Computed values

monoclinic NaCl2 (space group C2/m, monoclinic) by BEEF-vdW (remark: without LO-TO splitting) -> highest-frequency Γ mode without LO–TO splitting 423 cm^-1
tetragonal Nb3Pt4 (space group I4/mmm, tetragonal) by r²SCAN -> ρ_calc 15.15 g cm⁻³, average distance from each atom to its closest neighbor 2.727 Å, unit-cell edge length a 3.381 Å, unit-cell edge length c 20.31 Å, Nb-site bond distance averaged over the first neighbor shell 2.952 Å